Crystal	Case	Theory	Remark	¹⁷O HFC principal value A_ii (lowest in magnitude) [MHz]	¹⁷O A-tensor eigenvalue of intermediate magnitude [MHz]	¹⁷O HFC principal value A_ii (greatest in magnitude) [MHz]	Core-polarization contribution to the ¹⁷O isotropic hyperfine coupling constant [MHz]
alpha-Al2O3	Zn-Hf pair (ZnAl–HfAl), charge +1, spin 1/2, about C1 symmetry, nucleus: O with 3 Al at 1.82 to 1.94 Å and 1 Zn at 1.92 Å, 3.09 Å from the atom with the most spin	DFT-HSE06	HSE06, which gave the structure, may spread the hole too far	5.33	5.36	-29.9	9.60